Calculated properties

1. the reaction Ti(N(CH3)2)Cl* → TiCl* + N(CH3)2* on Si/Ti-terminated Ti5Si3(0001): rev-vdW-DF2 (remark: the program warned about an electronic state) Ti–N distance in the transition state, breaking bond 3.30 Å, imaginary frequency of the transition state (magnitude, rigid slab) 37 cm-1, net Bader charge of the adsorbate at the transition state -0.15 e, ZPE correction to Ea,fwd -0.01 eV